Compound; Symmetry; Case; Functional; Remark; Result
rhombohedral InGaS3; R3c; -; PET-OMat-S (machine-learned potential); -; V/N 20.8 A^3/atom
tetragonal ordered W0.5Mo0.5Si2; I41/amd; -; MACE-MPA-0 (machine-learned potential); without LO-TO splitting; highest phonon wavenumber at q = 0 (without LO–TO splitting) 403 cm-1
orthorhombic NbPS; Immm; (001) slab, 18.0 Å slab; DFT (r2SCAN); -; mean density of states in a window of roughly ±0.2 eV centred on E_F 0.392 states/eV per atom
tetragonal FeCoNi; I4mm; (110) slab, 6.9 Å slab; DFT (PBEsol); -; surface energy σ 2.72 J m-2